First-principles data

crystal	space group	system	theory	remark	result
o-hafnium oxide	Pca2_1	nearest-neighbor Si_Hf–O_i pair, charge +1, spin 1/2, about C1 symmetry, nucleus: O with 1 Si at 1.89 Å and 2 Hf at 2.09 to 2.17 Å, 2.39 Å from the atom with the most spin	HSE06	the electron may be partly the host's own	l = 1 component of the spin population in the atom's PAW sphere 0.038 electrons
amorphous Si2N2O with NH2, OH and NH surface densities of 1.7, 3.4 and 3.4 nm⁻², respectively	-	etch step (*N)(*O)2Si(NH2) + HCl(g) → (*N)(*O)SiCl(NH2) + *OH (HCl breaking the Si-O back bond), at the Si atom initially bonded to two O (1.63, 1.64 Å) and two N (1.71, 1.72 Å), 1.63 Å bond cleaved, 1.18 nm² surface cell	r²SCAN+rVV10	its edge-sharing tetrahedra may be unusually reactive; one patch of a glass that a learned potential made; one site of one small amorphous model; the surface is metastable, as it has a lower form	zero-point term in the energy of reaction, referenced to the separated reactants 0.15 eV
MoS2 stacked AbA BcB CbC BcB CaC, 5 layers thick	-	bottom-up stacking notation, uppercase anions	rev-vdW-DF2	not checked against measurements; this method probably binds layers somewhat too strongly	interlayer E_bind (per interface) 22.71 meV Å⁻²
amorphous In-Ga-Zn oxide (In:Ga:Zn = 2:1:2)	-	O atom (bonded to 3 In; 3.16 Å from the defect) at an O vacancy with one H 2.2 Å away (charge -1; as H on metal; the missing O was bonded to 3 In and 1 Ga; the metals nearest to the vacant site are Ga at 1.6 Å, In at 2.2 Å, In at 2.5 Å, In at 2.5 Å and Ga at 3.4 Å)	LAK on r²SCAN geometries	such values missed their lab check; a learned potential made the glass; it may ionize in a larger cell; metals trap two of the electrons, and in HSE06 such forms are almost never as stable as charge +1	¹⁷O quadrupole coupling constant (C_Q) 5.20 MHz